First-principles data

| Formula | Space group | Case | Method | Result |
|---|---|---|---|---|
| palmierite-type Nb₂Ba₃O₈ | - | at 1.5 GPa | M08-SO | calculated lowest direct bandgap 8.323 eV |
| BaGa2GeO6 | R-3 | - | SCAN | m_e* 0.37 m0 |